table salt (space group P42/mnm) | DFT-PBEsol | highest Gamma-point phonon wavenumber of the calculated cell: 211.5 cm⁻¹
AgLa2Rh2 (space group P2/m) | PET-OMat-S (machine-learned potential) | highest Gamma-point phonon wavenumber of the calculated cell: 155.2 cm⁻¹